Calculated properties

* wz-AlN with Sc on 41.7% of all cation sites, added plane by plane to adjacent (0001) layers, variable-cell relaxation to zero stress, Al28Sc20N48 supercell: r²SCAN static k value perpendicular to the c-axis at fixed strain 10.10, εzz (static, z ∥ c) at constant strain 11.45
* wurtzite AlN with Ca on 8.33% of the cation sites and Hf on 8.33% of the cation sites, (0001) film at -1% biaxial strain, one quasi-random Al40Ca4Hf4N48 cell: r²SCAN (remark: not checked against measurements) static k value perpendicular to the c-axis at fixed strain 8.61, εzz (static, z ∥ c) at constant strain 10.72
* wurtzite Ga0.75Sc0.25N doped with 4.17% La on the cation sites, stress-free, Ga34Sc12La2N48 SQS supercell, one configuration: HSE06 (remark: not checked against measurements) static k value perpendicular to the c-axis at fixed strain 10.75, εzz (static, z ∥ c) at constant strain 13.29
* wurtzite AlN doped with 8.33% Sb on the cation sites, stress-free, Al44Sb4N48 SQS supercell, one configuration: HSE06 static k value perpendicular to the c-axis at fixed strain 10.36, εzz (static, z ∥ c) at constant strain 11.85
* wurtzite Al0.75Sc0.25N with 8.33% Ca and 8.33% Zr on the cation sublattice, stress-free, Al28Sc12Zr4Ca4N48 SQS supercell, one configuration: HSE06 static k value perpendicular to the c-axis at fixed strain 9.87, εzz (static, z ∥ c) at constant strain 14.47
* P6_3mc AlN, (0001) film, equibiaxial strain -2% (tensile positive): r²SCAN+rVV10 (remark: not checked against measurements) static k value perpendicular to the c-axis at fixed strain 7.45, εzz (static, z ∥ c) at constant strain 8.81
* wurtzite AlN doped with 8.33% La on the cation sites, stress-free, Al44La4N48 SQS supercell, one configuration: r²SCAN static k value perpendicular to the c-axis at fixed strain 9.46, εzz (static, z ∥ c) at constant strain 11.35
* wurtzite GaN doped with 16.7% Sb on the cation sites, stress-free, Ga40Sb8N48 SQS supercell, one configuration: PBEsol (remark: not checked against measurements; the gap is narrow, which makes responses unsure) static k value perpendicular to the c-axis at fixed strain 20.49, εzz (static, z ∥ c) at constant strain 22.61
* wurtzite GaN with B on 16.7% of the cation sites, (0001) film at +3% biaxial strain, one quasi-random Ga40B8N48 cell: LDA (remark: not checked against measurements) static k value perpendicular to the c-axis at fixed strain 11.21, εzz (static, z ∥ c) at constant strain 11.25
* wurtzite AlN doped with 33.3% Lu on the cation sites, film orientation (0001), +1% biaxial strain, Al32Lu16N48 simulation cell, one quasi-random structure: r²SCAN+rVV10 (remark: not checked against measurements) static k value perpendicular to the c-axis at fixed strain 9.42, εzz (static, z ∥ c) at constant strain 12.77
* wurtzite GaN doped with 33.3% La on the cation sites, film orientation (0001), -1% biaxial strain, Ga32La16N48 simulation cell, one quasi-random structure: r²SCAN (remark: not checked against measurements) static k value perpendicular to the c-axis at fixed strain 17.49, εzz (static, z ∥ c) at constant strain 19.41
* Sc-doped wurtzite GaN with Sc on 33.3% of cation sites, confined to alternate (0001) planes, variable-cell relaxation to zero stress, Ga32Sc16N48 supercell: HSE06 (remark: not checked against measurements) static k value perpendicular to the c-axis at fixed strain 10.55, εzz (static, z ∥ c) at constant strain 11.88
* wurtzite Al0.75Sc0.25N with Zn on 2.08% of the cation sites and Hf on 2.08% of the cation sites, stress-free, one quasi-random Al34Sc12HfZnN48 cell: PBEsol static k value perpendicular to the c-axis at fixed strain 9.79, εzz (static, z ∥ c) at constant strain 13.10
* wurtzite Al0.67Sc0.33N doped with 16.7% B on the cation sites, film orientation (0001), 0% biaxial strain, Al24Sc16B8N48 simulation cell, one quasi-random structure: r²SCAN+rVV10 (remark: not checked against measurements) static k value perpendicular to the c-axis at fixed strain 11.19, εzz (static, z ∥ c) at constant strain 16.51
* wurtzite Al0.75Sc0.25N with In on 16.7% of the cation sites, stress-free, one quasi-random Al28Sc12In8N48 cell: HSE06 static k value perpendicular to the c-axis at fixed strain 9.38, εzz (static, z ∥ c) at constant strain 11.93
* wurtzite AlN with Ga on 83.3% of the cation sites, stress-free, one quasi-random Ga40Al8N48 cell: PBEsol static k value perpendicular to the c-axis at fixed strain 9.76, εzz (static, z ∥ c) at constant strain 10.86